Computed values

DFT (r2SCAN) gives the defect pair of silicon and off-center chlorine, each replacing one ruthenium atom, in ruthenium (Ru) (P63/mmc, no. 194) (96-site supercell, 3.61 Å apart, on lattice sites 3.79 Å apart, sharing 2 host neighbours, Cl beside 3 Ru) a d_min(Cl-Ru) of 2.28 Å and a displacement of Cl from the ideal lattice site of 0.53 Å.